WC gives an isolated sheet of NiBrI a net magnetic moment of 0.67 μB/atom.
MS2 predicts that NiMn2SnO6 (R3) has a net magnetic moment of 0.60 μB/atom.
MS2 gives SrRuO3 (I4/mcm) a net magnetic moment of 0.40 μB/atom. Experimentally, SrRuO3 (orthorhombic) has a saturation moment per atom of 0.28 μB (low temperature).
HSE predicts that CuCrO2 (C2/m) has a net magnetic moment of 0.00 μB/atom.
PBE+U predicts that YFeSi2O7 (C2) has a net magnetic moment of 0.00 μB/atom.
GGA-PBE gives WCr₃O₈ (Pm) (under biaxial strain of -0.5% in the (001) plane) (remark: doubtful: the k-mesh, or the interpolation on it, may be too coarse) a net magnetic moment of 0.62 μB/atom.
r²SCAN gives Sr2LaCo3O7 (P2) a net magnetic moment of 0.61 μB/atom.
GGA-PBE gives LuCoNiO₄ (R3m) a net magnetic moment of 0.54 μB/atom.
vdW-DF-C09 gives HfVTi2O8 (Cmmm) (-0.8% uniaxial strain along [100]) a net magnetic moment of 0.08 μB/atom.
LAK gives W₂MoReSe₈ (P3m1) (under biaxial strain of -2.25% in the (101̄0) plane) a net magnetic moment of 0.08 μB/atom.
optB86b-vdW predicts that Ni (Im-3m) has a net magnetic moment of 0.55 μB/atom. Experiment gives Ni (bcc, Im-3m) a saturation moment per atom of 0.52 μB (film, grown on GaAs(100), thickness up to 3.5 nm).
GGA-PBEsol gives Mn₃FePd₃Ni (Imm2) (+3% [100] uniaxial strain) (remark: not the ground state) a net magnetic moment of 2.04 μB/atom.